Computed values

We ran DFT (PBEsol) on AlB₄As₅ (space group R3m) and found that its computed band gap is 0.00 eV.

We ran evGW0@PBEsol on BiCaBa₃Te₂Br (space group Immm) and found that its computed band gap is 1.37 eV.

When InZnAgHf (space group P4mm) is calculated with hybrid DFT (HSE06), the computed band gap is 0.00 eV.

When Zn₃CdSe₃Te (space group R3m) is calculated with hybrid DFT (HSE06), the computed band gap is 1.44 eV.

We ran DFT (LDA) on AlNi₂ (space group Fd3̄m) and found that its computed band gap is 0.00 eV.

We ran r2SCAN+SOC on AlCuAuHf (space group F4̄3m) and found that its computed band gap is 0.00 eV.

We ran r2SCAN+rVV10 on CuSc₂Mg₂ (space group I4/mmm) and found that its computed band gap is 0.00 eV.

We ran hybrid DFT (HSE06) on IrPt (space group Pmmn) and found that its computed band gap is 0.00 eV.

We ran hybrid DFT (HSE06) on zinc-blende AlAs (space group F-43m) (+1.5% uniaxial strain along [110]) and found that its computed band gap is 2.00 eV. In experiments on unstrained AlAs (cubic, F-43m), the band gap is 2.16 eV (indirect).

We ran HSE03 on GaIn₃Sc₃N₇ (space group R3m) and found that its computed band gap is 1.51 eV.

When AlCsSbH (space group R3m) (with the lattice vectors of RbAlSbH) is calculated with B1WC, the computed band gap is 2.60 eV.

We ran hybrid DFT (HSE06) on HgBa₃N₂O (space group P4/mmm) and found that its computed band gap is 0.99 eV.